DFT results

1. In0.375Ga0.625Se (P63/mmc), random alloy: HSE06 M-point conduction band edge relative to the VBM 1.74 eV
2. cubic BN, defect pair of C at the B position and H at an interstitial site (C_B–Hᵢ): r2SCAN metastable (2-/-) level relative to the valence band maximum 4.18 eV
3. Ba2SrMoO6 (C2/m), (11-1) surface, ending in O over SrMoO2, from the bulk band edges: r2SCAN VBM depth below vacuum 5.45 eV
4. Hf₃O₈Si (I4̄2m, no. 121), O vacancy (VO), Wyckoff position 8i (0.2, 0.2, 0.42): DD-RSH-CAM (0/2+) level relative to the valence band maximum 4.89 eV, (0/2+) level's depth below the conduction band minimum 2.63 eV, (-/0) level relative to the valence band maximum 6.35 eV, (-/0) level's depth below the conduction band minimum 1.16 eV, (2-/-) level relative to the valence band maximum 6.74 eV, (2-/-) level's depth below the conduction band minimum 0.78 eV